With SevenNet-l3i5 (machine-learned potential), we obtain for monoclinic Mg3ZnSe4 in Cm a volume of 26.2 Å³ per atom.